Computed values

compound	symmetry	case	method	remark	result
bare (0001) face of ruthenium	-	hexanethiol adsorbed, 1.01 nm² periodic slab model	rev-vdW-DF2//r2SCAN+rVV10	this method missed its lab check on desorption	molecular adsorption energy (negative if bound) -1.97 eV
amorphous In-Ga-Zn oxide (In:Ga:Zn = 2:1:1)	-	O atom (bonded to 2 In, 1 Ga and 1 Zn; to 1 In, 1 Ga and 1 Zn without the defect; 3.18 Å from the defect) at an O vacancy (charge 0; the missing O was bonded to 2 In and 2 Zn; nearest metals Zn at 1.6 Å, Zn at 1.9 Å, In at 2.1 Å, In at 2.5 Å and Ga at 3.4 Å)	DFT-r2SCAN	not checked against measurements; a learned potential made the glass; with the core hole its sign may differ	initial-state O 1s binding-energy shift (relative to its element's mean in the defect-free film) 0.14 eV; initial-state O 1s binding-energy shift (relative to the same atom without the defect) 0.07 eV
Cu	Fm-3m	W_Cu–F_Cu defect pair, 108-site cell, d_pair = 2.07 Å, site-to-site distance 2.53 Å, 4 host neighbors in common	DFT-r2SCAN	-	change in the relaxation volume on pairing 0.4 Å³; largest displacement of a host atom 0.16 Å; Bader charge of W 0.79 e; shortest W-Cu distance 2.56 Å; displacement of W off the lattice site 0.12 Å; Bader charge of F -0.74 e
hydroxylated monoclinic HfO₂(-111) with 2.3 terminal and 2.3 bridging OH/nm²	-	reaction O-H* + SiH3(NSi2H6) → O-SiH3* + disilazane (first ligand exchange), 1.31 nm² simulation cell	r2SCAN+rVV10	not checked against measurements; a more strongly bound state lies off this path	adsorption energy before reaction (negative if bound) -0.97 eV
H_i in amorphous In₂O₃	-	sample #5, 180 atoms	DFT-r2SCAN	a learned potential made the glass; not checked against measurements; the RPA puts such levels lower in energy	transition level below conduction band (+1/-1, between each charge's most stable site, counting only the hydride at -1) -1.53 eV
gas-phase dissociation Hf(MeCp)2Me → Hf(MeCp)Me + MeCp	-	-	B2GP-PLYP-D3(BJ)//ωB97X-D3(BJ)	not checked against measurements	bond dissociation energy at 0 K 4.93 eV
Ni3Sn-type ZrNi₃	-	-	r2SCAN + Boltzmann transport with electron-phonon scattering	this method missed its lab check	phonon-limited resistivity at 295 K (along a) 24.4 μΩ cm; phonon-limited resistivity at 295 K (along c) 15.2 μΩ cm; phonon-limited resistivity at 295 K (from the conductivity's mean over directions) 20.3 μΩ cm; electron mean free path at 295 K, as ρλ over the phonon-limited resistivity 17.4 nm
the gas-phase dissociative ionization e⁻ + SrBr → Sr⁺ + Br + 2 e⁻	-	-	PBE0-D3(BJ)//ωB97X-D3(BJ)	not checked against measurements	thermochemical threshold energy at 0 K 9.39 eV
bare TiN(100)	-	bis(ethylcyclopentadienyl)ruthenium adsorbed on a full inhibitor layer of 1,2,4-triazole (bound by triazole → C2H2N3* + ½ H2; 5.6 per nm²), less one molecule per cell,, 1.78 nm² cell	transition-state theory on r2SCAN+rVV10	not checked against measurements; with estimated vibrations	Arrhenius activation energy of molecular desorption (250 °C) 0.81 eV; log10 of the prefactor of molecular desorption in s⁻¹ (250 °C) 18.2; log10 of the rate constant of molecular desorption in s⁻¹ (150 °C) 8.6; log10 of the rate constant of molecular desorption in s⁻¹ (250 °C) 10.5; log10 of the rate constant of molecular desorption in s⁻¹ (350 °C) 11.7
a-InGaZnO (In:Ga:Zn = 4:2:3)	-	O atom (bonded to 2 In, 1 Ga and 1 Zn at 1.87 to 2.38 Å), quenched sample no. 2, free of defects	DFT-r2SCAN	such values missed their lab check; a learned potential made the glass	quadrupole coupling C_Q of ¹⁷O -2.45 MHz; field-gradient asymmetry η 0.84
pair of neutral B and Tc atoms in vacuum	-	lowest state identified, atoms colliding head-on, vs. initial relative kinetic energy	scalar-relativistic CCSD(T)	not checked against measurements	distance of closest approach (at 1 eV) 1.348 Å; distance of closest approach (at 3 eV) 1.293 Å; distance of closest approach (at 10 eV) 1.173 Å; distance of closest approach (at 30 eV) 1.009 Å; distance of closest approach (at 100 eV) 0.786 Å; distance of closest approach (at 300 eV) 0.578 Å
an isolated pair of neutral Ca and V atoms	-	lowest electronic state found	scalar-relativistic r2SCAN	-	energy of the next electron configuration found above the lowest (2 Å apart) 0.53 eV; energy of the next electron configuration found above the lowest (2.2 Å apart) 0.42 eV; energy of the next electron configuration found above the lowest (2.4 Å apart) 0.37 eV
gas-phase dissociative electron attachment e⁻ + ZrCl2(NMe2)2 → ZrCl2(NMe2)⁻ + NMe2	-	-	r2SCAN-D4//ωB97X-D3(BJ)	not checked against measurements	thermochemical threshold energy at 0 K 2.98 eV
amorphous Ga-Zn oxide (Ga:Zn = 1:5)	-	O atom (neighbours Zn at 1.90 Å (which has 4 O), Zn at 1.91 Å (4 O), Zn at 1.93 Å (4 O); 2.64 Å from the defect) at interstitial H (charge -1; as H on metal; nearest metals Zn at 1.6 Å, Zn at 1.7 Å, Zn at 2.2 Å, Zn at 2.8 Å and Zn at 3.2 Å)	HSE06 ΔSCF on r2SCAN geometries	not checked against measurements; a learned potential made the glass; usually not the lowest form at this charge; includes a lasting rearrangement of the glass; without the cell's charged background, about 0.2 eV higher per unit of positive charge	core-level O 1s binding-energy shift (relative to its element's mean in the defect-free film) -0.96 eV
InGaZnO₄	P2/m	Zn_Ga, Ga and Zn ordered in rows, charge 0, spin 1/2, about Cs symmetry, nucleus: Zn with 5 O at 1.96 to 2.17 Å, 2.07 Å from the atom with the most spin, mean of 2 alike	DFT-HSE06	the isotropic part lacks core polarization	isotropic ⁶⁷Zn hyperfine coupling a -11.3 MHz; axial ⁶⁷Zn hyperfine coupling b (A∥ = a + 2b) -0.57 MHz
intermediate of the gas-phase oxidative addition Rh(C2H4)Cp + SiH2Cl2 → Rh(SiH2Cl)(C2H4)CpCl	-	singlet spin state, has both the bonds the reaction breaks and those it forms, lies off the path	r2SCAN-D4//ωB97X-D3(BJ)	not checked against measurements	enthalpy at 298 K relative to the separated reactants -72.7 kJ/mol
gas-phase dissociative electron attachment e⁻ + GeF4(NMe3) → GeF3(NMe3) + F⁻	-	-	ωB97M-V//ωB97X-D3(BJ)	not checked against measurements	thermochemical threshold energy at 0 K 1.91 eV
scission of surface-bound SiHN(CH₃)₂ into surface-bound N(CH₃)₂ and SiH on W(110)	-	-	harmonic transition-state theory on r2SCAN+rVV10//rev-vdW-DF2	the same calculation in rev-vdW-DF2 missed its lab check on barriers	log10 of the forward rate constant in s⁻¹ (200 °C) 10.4; log10 of the forward rate constant in s⁻¹ (300 °C) 11.0; log10 of the forward rate constant in s⁻¹ (400 °C) 11.4; log10 of the backward rate constant in s⁻¹ (300 °C, per site at unit coverages) 5.5
adsorbate-free MgO(100)	-	recoil ejection of O from the surface, kick 25° from the outward normal at a random open azimuth to the O atom, which has 5 O-Mg bonds to the surface and is outermost, 1.41 nm² cell at 0 K, one trajectory after a recoil of 13.17 eV	r2SCAN molecular dynamics	-	force pulling the O back (at 43.91 fs) 1.05 eV/Å; force pulling the O back (at 54.09 fs) 0.66 eV/Å; force pulling the O back (at 64.94 fs) 0.39 eV/Å
reaction Ta((CH3)3CNH)(NH3)* → Ta((CH3)3CN)(NH3)* + H* on N-terminated ε-TaN(10-11)	-	-	harmonic transition-state theory on optB88-vdW//rev-vdW-DF2	the same calculation in rev-vdW-DF2 missed its lab check on barriers; the barrier may be too low, as DFT didn't follow the whole path	log10 of the forward rate constant in s⁻¹ (200 °C) 6.5; log10 of the forward rate constant in s⁻¹ (300 °C) 7.8; log10 of the forward rate constant in s⁻¹ (400 °C) 8.6; log10 of the backward rate constant in s⁻¹ (300 °C, per site at unit coverages) -1.1
In3AlAs4	P-43m	interstitial Cr, an ordered alloy	DD-RSH-CAM	a lower state may be missing; a charge may not be stable; a further charge may be stable; this method missed its lab check	highest stable charge 2 e
slab model of the orthorhombic Pbcn Hf₀.₅Zr₀.₅O₂ (001) surface (free-standing, 6 cation layers)	-	Miller indices referred to a 5.0 × 5.7 × 5.2 Å cell, alternating Hf and Zr planes, 1 H₂O adsorbed per 28 Å² cell on each surface	one-shot HSE06 on r2SCAN+rVV10 orbitals and geometries	this method missed its lab check; sensitive to the arrangement of H; the k-mesh can miss a band edge	ionisation energy (from the bulk band edge, mean of both faces) 7.38 eV
H at an interstitial site in amorphous Ga-Zn oxide (Ga:Zn = 2:1 at. ratio)	-	q = +1, hydroxyl site: O coordinated by Ga (1.92 Å), Zn (2.01 Å), Zn (2.18 Å), next O 1.81 Å away from H	DFT-r2SCAN	a learned potential made the glass; this method's wavenumbers just missed their lab check	harmonic O-H stretch wavenumber 3353 cm-1; O-H bond length 0.985 Å; Bader charge of H 0.63 e
first transition state for Si–O bond cleavage in Si(OH)₃-OSiF₃ (SiO₂ cluster model) by HF in water	-	3 further explicit waters, etchant at 1 mol/L, associative path; at this point: Si-F forms and 2 H transfers	B3LYP-D4/C-PCM	-	Si-O distance (bond to the leaving group) 1.677 Å; magnitude of the imaginary frequency 170 cm-1; Si-F distance (forming bond) 2.290 Å; angle between the forming bond and the bond to the leaving group 179 degrees